First-principles data

Calculations on Ga3AgPt4Ca2 (space group P-4m2) with DFT (r2SCAN) yield a Ca 3d contribution to N(E_F) in states per eV per Ca atom of 0.25, a Pt 5d contribution to N(E_F) in states per eV per Pt atom of 0.21, an Ag 4d contribution to N(E_F) in states per eV per Ag atom of 0.075, a Ga 4s contribution to N(E_F) in states per eV per Ga atom of 0.095 and a Ga 4p contribution to N(E_F) in states per eV per Ga atom of 0.41.
Calculations on CrNbTa2 (space group P4/mmm) with DFT (r2SCAN) yield a Ta 5d contribution to N(E_F) in states per eV per Ta atom of 0.80, a Nb 4d contribution to N(E_F) in states per eV per Nb atom of 1.03 and a Cr 3d contribution to N(E_F) in states per eV per Cr atom of 1.17.
Calculations on Al5GaTi4 (space group P4/m) with DFT (r2SCAN) yield a Ti 3d contribution to N(E_F) in states per eV per Ti atom of 1.04, a Ga 4s contribution to N(E_F) in states per eV per Ga atom of 0.033, a Ga 4p contribution to N(E_F) in states per eV per Ga atom of 0.22 and an Al 3p contribution to N(E_F) in states per eV per Al atom of 0.16.
With DFT (r2SCAN), we obtain for Ru5Nb3 (space group Cmmm) a Nb 4d contribution to N(E_F) in states per eV per Nb atom of 0.36 and a Ru 4d contribution to N(E_F) in states per eV per Ru atom of 0.60.
Calculations on Sc6Y2O (space group I4/mmm) with DFT (r2SCAN) yield an Y 4d contribution to N(E_F) in states per eV per Y atom of 0.99, a Sc 3d contribution to N(E_F) in states per eV per Sc atom of 1.24 and an O 2p contribution to N(E_F) in states per eV per O atom of 0.025.
Calculations on PtSc2Ge (space group P2_1/m) with DFT (r2SCAN) yield a Sc 3d contribution to N(E_F) in states per eV per Sc atom of 0.14, a Pt 5d contribution to N(E_F) in states per eV per Pt atom of 0.040, a Ge 4s contribution to N(E_F) in states per eV per Ge atom of 0.004 and a Ge 4p contribution to N(E_F) in states per eV per Ge atom of 0.10.
Calculations on IrNiCaP2 (space group I-4m2) with DFT (r2SCAN) yield a Ca 3d contribution to N(E_F) in states per eV per Ca atom of 0.37, a Ni 3d contribution to N(E_F) in states per eV per Ni atom of 0.98, an Ir 5d contribution to N(E_F) in states per eV per Ir atom of 0.84 and a P 3p contribution to N(E_F) in states per eV per P atom of 0.32.
Calculations on RuYLa2Sr (space group P4/mmm) with DFT (r2SCAN) yield a Sr 4d contribution to N(E_F) in states per eV per Sr atom of 0.60, a La 5d contribution to N(E_F) in states per eV per La atom of 1.00, a La 4f contribution to N(E_F) in states per eV per La atom of 0.099, an Y 4d contribution to N(E_F) in states per eV per Y atom of 0.64 and a Ru 4d contribution to N(E_F) in states per eV per Ru atom of 0.24.
Calculations on SnNb2Ti (space group P4/mmm) with DFT (r2SCAN) yield a Ti 3d contribution to N(E_F) in states per eV per Ti atom of 1.04, a Nb 4d contribution to N(E_F) in states per eV per Nb atom of 0.68, a Sn 5s contribution to N(E_F) in states per eV per Sn atom of 0.003 and a Sn 5p contribution to N(E_F) in states per eV per Sn atom of 0.11.
With DFT (r2SCAN), we obtain for Ca2MnPd4Ge3 (space group P-4m2) a Ca 3d contribution to N(E_F) in states per eV per Ca atom of 0.37, a Mn 3d contribution to N(E_F) in states per eV per Mn atom of 0.30, a Pd 4d contribution to N(E_F) in states per eV per Pd atom of 0.28, a Ge 4s contribution to N(E_F) in states per eV per Ge atom of 0.045 and a Ge 4p contribution to N(E_F) in states per eV per Ge atom of 0.62.
Calculations on Ga3LaSr (space group Cmcm) with DFT (r2SCAN) yield a Sr 4d contribution to N(E_F) in states per eV per Sr atom of 0.46, a La 5d contribution to N(E_F) in states per eV per La atom of 0.88, a La 4f contribution to N(E_F) in states per eV per La atom of 0.065, a Ga 4s contribution to N(E_F) in states per eV per Ga atom of 0.010 and a Ga 4p contribution to N(E_F) in states per eV per Ga atom of 0.35.
Calculations on La2Pd4Zn5 (space group Fmmm) with DFT (r2SCAN) yield a La 5d contribution to N(E_F) in states per eV per La atom of 0.91, a La 4f contribution to N(E_F) in states per eV per La atom of 0.086, a Pd 4d contribution to N(E_F) in states per eV per Pd atom of 0.12 and a Zn 3d contribution to N(E_F) in states per eV per Zn atom of 0.008.